Task: estimate the r2SCAN result for the (100) surface of VOTe (space group Cmmm) (12.8 Å film).
Answer: DOS within ~0.2 eV of EF 0.514 states/eV per atom, DOS spin polarization near EF 67.97 % and maximum local spin moment 1.643 μ_B